Computed values

crystal; symmetry; system; theory; remark; result
SrCoO6Br; P312; under uniaxial strain of +1% in the [0001] direction; PBEsol; -; "ΔE vs. the undeformed cell 0.481 meV per atom; uniaxial stress (+ tensile, − compressive) 1.243 GPa"
SrLaIr; Cmcm; -; HSE06; without LO-TO splitting; highest-frequency Γ mode without LO–TO splitting 124 1/cm
In3Al2AsSb4; R3m; -; r²SCAN; -; formation energy -0.3 eV atom⁻¹
In3Al2P3As2; Imm2; (001) biaxial strain, ε = +2%; PBEsol; without LO-TO splitting; highest-frequency Γ mode without LO–TO splitting 391 1/cm